According to PBE, the In2GaP2As(010) surface (space group Imm2) (12.3 Å film) (remark: doubtful: it includes the strain energy of another functional's geometry) has a surface energy per unit area of 0.6 J/m².
At the PET-OMat-S (machine-learned potential) level, the (110) surface of Fe2Co3Ga (space group P4/mmm) (6.0 Å film) shows a surface energy per unit area of 2.0 J/m².